Calculated properties

Calculations on a (100) slab of SrPtAuSn2 (about 9 Å thick (on the ordered crystal's own axes)) with HSE06 yield a vacuum work function of 4.0 eV.

Calculations on the (1 1 0) face of Mg4ZnGa (space group P4/mmm, No. 123) (9.2 Å film) with r2SCAN+rVV10 yield a vacuum work function of 3.9 eV.

Calculations on the (1 1 0) face of ZrRuSb (space group F-43m, No. 216) (6.6 Å film) with r2SCAN yield a vacuum work function of 3.9 eV.

With PBEsol, we obtain for the (11-20) surface of Hf3O (space group P6322) (8.3 Å film) a vacuum work function of 3.5 eV.

With LDA, we obtain for V_Sb^0 (site 3 of 3) in a sheet of BiSb3SeTe5 (20-atom cell) (remark: doubtful) a vacuum work function of 4.6 eV.

With rVV10, we obtain for the (110) surface of CaMgAu2 (space group P4/mmm) (12.1 Å film) a vacuum work function of 3.6 eV.

With HSE12s, we obtain for the (1 0 0) face of Hf2RuAu6 (space group C2/m, No. 12) (12.0 Å film) a vacuum work function of 4.3 eV.

Calculations on a (100) slab of CaMn2NP (about 7 Å thick (on the ordered crystal's own axes), with Zn for the outermost Mn) with r2SCAN (remark: doubtful) yield a vacuum work function of 4.1 eV.

Calculations on a (001) slab of ordered Ba0.5Sr0.5 (about 10 Å thick) with HSE06 yield a vacuum work function of 2.5 eV.

With WC, we obtain for a (10-10) slab of TaPd3 (about 14 Å thick ({10-10} on the underlying hexagonal axes)) a vacuum work function of 4.8 eV.

Calculations on the (1 1 0) face of Ta2Ni3 (space group P4/nmm, No. 129) (6.6 Å film) with optPBE-vdW yield a vacuum work function of 4.7 eV.

With HSE06, we obtain for the (11-20) face of Sc4Pt2AgZn (space group R-3m, No. 166) (7.0 Å film) a vacuum work function of 3.7 eV.

With vdW-DF3-opt1, we obtain for the (010) surface of Nb5Ge (space group Cmmm) (6.8 Å film) a vacuum work function of 5.1 eV.

Calculations on the (100) surface of HfTa2Nb2C5 (space group C2/m) (10.6 Å film) with r2SCAN yield a vacuum work function of 3.8 eV.

Calculations on the (1 1 0) face of Ba5AgZn4 (space group P4/mmm, No. 123) (8.5 Å film) with PBEsol yield a vacuum work function of 2.5 eV.

Calculations on a (010) slab of La6AgIn5 (about 8 Å thick ({110} on the underlying cubic axes), with Sn for the outermost In) with WC yield a vacuum work function of 3.1 eV.

Calculations on the (110) surface of Co4Pt5Zn (space group P4/mmm) (7.6 Å film) with r2SCAN yield a vacuum work function of 5.0 eV.

Calculations on the (11-20) face of PtAgCu5Al (space group R3m, No. 160) (6.2 Å film) with HSE06 yield a vacuum work function of 4.6 eV.

With r2SCAN+D3(BJ)-ATM, we obtain for the (1 0 0) face of AgCu4Al2 (space group I4/mmm, No. 139) (6.0 Å film) (remark: doubtful: the cells may differ in a second way, such as a distortion that only some of them made, so their differences needn't come from the stated change) a vacuum work function of 4.0 eV.

Calculations on the (0 0 1) face of TaPt (space group Pmma, No. 51) (5.0 Å film) with r2SCAN yield a vacuum work function of 4.2 eV.

Calculations on the (1 1 0) face of Sr2IrGe (space group Amm2, No. 38) (9.5 Å film) with BLYP yield a vacuum work function of 2.7 eV.

With r2SCAN, we obtain for the (010) surface of Ti2Nb2CN3 (space group C2/m) (7.6 Å film) a vacuum work function of 3.2 eV.

Calculations on the (0 1 0) face of Ag3GeS4 (space group Pmn2_1, No. 31) (13.6 Å film) with PBEsol yield a vacuum work function of 5.8 eV.

Calculations on the (010) surface of Hf2ZrIn3 (space group Cmmm) (19.7 Å film) with SOGGA yield a vacuum work function of 3.9 eV.